Calculated properties

a-In–Ga–Zn–O with cation ratio In:Ga:Zn = 2:3:1, Ga atom (bonded to 4 O; 2.91 Å from the defect) at an O vacancy (charge 0; the missing O was bonded to 2 In and 1 Ga; nearest metals Ga at 1.5 Å, In at 2.4 Å, In at 2.5 Å, Zn at 2.9 Å and Ga at 2.9 Å) / r2SCAN (remark: not checked against measurements; a learned potential made the glass; with the core hole its sign may differ) / Ga 1s binding energy shift in the initial-state approximation, relative to the Ga mean in the pristine film: 0.14 eV / defect-induced initial-state shift in the Ga 1s binding energy of the same atom: 0.02 eV
amorphous Ga-Zn oxide (Ga:Zn = 5:1), Ga atom (bonded to 4 O; 3.93 Å from the defect) at interstitial H (charge -1; as a hydroxyl; nearest metals Ga at 2.5 Å, Ga at 2.8 Å, Ga at 2.8 Å, Ga at 2.8 Å and Zn at 3.2 Å) / r2SCAN (remark: not checked against measurements; a learned potential made the glass; metals trap two of the electrons; without the cell's charged background, about 0.2 eV higher per unit of positive charge; with the core hole its sign may differ) / Ga 1s binding energy shift in the initial-state approximation, relative to the Ga mean in the pristine film: -0.19 eV / defect-induced initial-state shift in the Ga 1s binding energy of the same atom: -0.24 eV
amorphous oxide of In and Ga in the atomic ratio 1:2, Ga atom (bonded to 4 O; 3.83 Å from the defect) at an O vacancy (charge +2; the missing O was bonded to 3 Ga; nearest metals Ga at 2.0 Å, Ga at 2.1 Å, Ga at 2.2 Å, In at 3.2 Å and Ga at 3.7 Å) / r2SCAN (remark: not checked against measurements; a learned potential made the glass; includes a lasting rearrangement of the glass; without the cell's charged background, about 0.2 eV higher per unit of positive charge; with the core hole its sign may differ) / Ga 1s binding energy shift in the initial-state approximation, relative to the Ga mean in the pristine film: 0.62 eV / defect-induced initial-state shift in the Ga 1s binding energy of the same atom: 0.76 eV
amorphous oxide of In and Ga in the atomic ratio 1:1, Ga atom (bonded to 4 O; 2.84 Å from the defect) at interstitial H (charge -1; as H on metal; nearest metals In at 1.7 Å, Ga at 2.7 Å, In at 2.8 Å, Ga at 2.8 Å and Ga at 3.4 Å) / r2SCAN (remark: not checked against measurements; a learned potential made the glass; usually not the lowest form at this charge; without the cell's charged background, about 0.2 eV higher per unit of positive charge; with the core hole its sign may differ) / Ga 1s binding energy shift in the initial-state approximation, relative to the Ga mean in the pristine film: 0.18 eV / defect-induced initial-state shift in the Ga 1s binding energy of the same atom: 0.16 eV
amorphous Ga-Zn oxide (Ga:Zn = 1:1), Ga atom (bonded to 4 O; 3.87 Å from the defect) at interstitial H (charge -1; as a hydroxyl; nearest metals Zn at 2.4 Å, Zn at 2.5 Å, Ga at 2.6 Å, Ga at 2.7 Å and Zn at 2.7 Å) / r2SCAN (remark: not checked against measurements; a learned potential made the glass; metals trap two of the electrons; includes a lasting rearrangement of the glass; without the cell's charged background, about 0.2 eV higher per unit of positive charge; with the core hole its sign may differ) / Ga 1s binding energy shift in the initial-state approximation, relative to the Ga mean in the pristine film: -0.34 eV / defect-induced initial-state shift in the Ga 1s binding energy of the same atom: -0.46 eV
amorphous oxide of In and Ga in the atomic ratio 1:5, Ga atom (bonded to 5 O; 3.95 Å from the defect) at an O vacancy holding one H (charge +1; as H on metal; the missing O was bonded to 1 In and 2 Ga; nearest metals Ga at 1.6 Å, In at 2.3 Å, Ga at 2.7 Å, Ga at 2.9 Å and Ga at 3.2 Å) / r2SCAN (remark: not checked against measurements; a learned potential made the glass; includes a lasting rearrangement of the glass; without the cell's charged background, about 0.2 eV higher per unit of positive charge; with the core hole its sign may differ) / Ga 1s binding energy shift in the initial-state approximation, relative to the Ga mean in the pristine film: 0.16 eV / defect-induced initial-state shift in the Ga 1s binding energy of the same atom: 0.20 eV